First-principles data

r²SCAN+rVV10 gives Pr-doped tetragonal (P42/nmc) Hf₀.₅Zr₀.₅O₂ with Pr on 18.8% of cation sites and compensating vacancies on 4.69% of O sites (zero stress, one Hf₁₃Zr₁₃Pr₆O₆₁ special quasirandom structure (SQS)) (remark: the tetragonal cell is distorted, and is tetragonal only on average; nearer to cubic than to tetragonal) a crystal density of 7.946 g/cm^3.

r²SCAN+rVV10 predicts that O-deficient, Eu-doped monoclinic ZrO₂ (P21/c), 6.25% of cation sites holding Eu and 1.56% of O sites empty for charge neutrality (zero stress, one Zr₃₀Eu₂O₆₃ special quasirandom structure (SQS)) has a crystal density of 5.889 g/cm^3 and an effective polar optical phonon frequency of 343 cm^-1.

rev-vdW-DF2 predicts that solid C6H14S2Te (SMILES CC(C)S[Te]SC(C)C) (molecular crystal, space group P-1, 2 formula units per primitive cell) has a ρ_calc of 1.873 g/cm^3 and a lowest zone-center optical phonon frequency of 46 cm^-1.

rev-vdW-DF2 gives solid Lu(C9H15O2)3(bipy) (C9H15O2 has SMILES CC(C)C(=O)C=C([O-])C(C)C) (molecular crystal, P1̄ symmetry, primitive-cell Z = 4, hypothetical structure with the Er analogue as template) a ρ_calc of 1.430 g/cm^3.

r²SCAN+rVV10 gives O-deficient, Al-doped monoclinic ZrO₂ (P21/c), 12.5% of cation sites holding Al and 3.12% of O sites empty for charge neutrality (Zr₂₈Al₄O₆₂ SQS supercell, one configuration, matched to the polar phase's (111) plane at +2% biaxial strain, own lowest-energy orientation) a crystal density of 5.653 g/cm^3 and an effective polar optical phonon frequency of 336 cm^-1.

r²SCAN+rVV10 predicts that polar orthorhombic (Pca21) Hf0.5Zr0.5O2 with Sn on 6.25% of the cation sites ((111) film at +2% biaxial strain, one quasi-random Hf15Zr15Sn2O64 cell) has a crystal density of 8.022 g/cm^3 and an effective polar optical phonon frequency of 286 cm^-1.

r²SCAN+rVV10 gives O-deficient, Sc-doped monoclinic ZrO₂ (P21/c), 12.5% of cation sites holding Sc and 3.12% of O sites empty for charge neutrality (Zr₂₈Sc₄O₆₂ SQS supercell, one configuration, matched to the polar phase's (111) plane at +2% biaxial strain, own lowest-energy orientation) a crystal density of 5.688 g/cm^3 and an effective polar optical phonon frequency of 338 cm^-1.

r²SCAN+rVV10 predicts that polar orthorhombic (Pca21) ZrO₂ with Ca on 6.25% of the cation sites and Ta on 12.5% of the cation sites (zero stress, one Zr₂₆Ta₄Ca₂O₆₄ special quasirandom structure (SQS)) has a crystal density of 6.434 g/cm^3 and an effective polar optical phonon frequency of 288 cm^-1.

DFT-PBEsol gives a-Ru₇₂Al₁₈O₁₀ (amorphized by a melt-quench cycle) (remark: its elements have begun to separate, so it may depend on the cell's size; a learned potential made the glass) a volumetric mass density of 9.86 g/cm^3.

rev-vdW-DF2 predicts that solid Hf(iPr-amd)2Cl2 (molecular crystal, space group P21/c, 8 formula units per primitive cell, hypothetical packing copied from the Zr analogue) has a ρ_calc of 1.681 g/cm^3 and a unit-cell length along the unique axis of 30.580 angstrom.

r²SCAN+rVV10 predicts that monoclinic (P21/c) Hf0.5Zr0.5O2 with Ta on 12.5% of the cation sites and N on 6.25% of the anion sites (stress-free, one quasi-random Hf14Zr14Ta4O60N4 cell) has a crystal density of 8.328 g/cm^3 and an effective polar optical phonon frequency of 350 cm^-1.

DFT-PBEsol predicts that random substitution of molybdenum by tin in molybdenum (Im3̄m, No. 229) (12.0 defects per 100 lattice sites) has a crystal density of 10.4 g/cm^3 and a volumetric strain with respect to the ideal crystal with an equal number of sites (error bar of at least 0.5 percentage points) of 3.5 %.

rev-vdW-DF2 gives solid Fe(C10H16NO)(C5H5) (C10H16NO has SMILES CC([c-]1ccc(CO)c1)N(C)C) (molecular crystal, space group P212121, 4 formula units per primitive cell) a ρ_calc of 1.451 g/cm^3, a shortest lattice parameter of 6.177 angstrom, an intermediate unit cell dimension of 10.394 angstrom and a longest cell axis length of 20.473 angstrom.

DFT-PBEsol gives randomly placed Sn atoms on Al sites in RuAl (Pm-3m) (6.1 per 100 lattice sites, or 12% of the Al sites) a crystal density of 8.51 g/cm^3 and a volumetric strain with respect to the ideal crystal with an equal number of sites (error bar of at least 0.5 percentage points) of 3.0 %.

r²SCAN+rVV10 predicts that Sc-doped tetragonal (P42/nmc) Hf₀.₇₅Zr₀.₂₅O₂ with Sc on 12.5% of cation sites and compensating vacancies on 3.12% of O sites (zero stress, one Hf₂₁Zr₇Sc₄O₆₂ special quasirandom structure (SQS)) has a crystal density of 8.804 g/cm^3 and an effective polar optical phonon frequency of 225 cm^-1.

DFT-r2SCAN predicts that amorphous Ta39Al14N47 (remark: not checked against measurements; a learned potential made the glass) has a density of 11.05 g/cm³ and a rough bulk modulus of 220 GPa.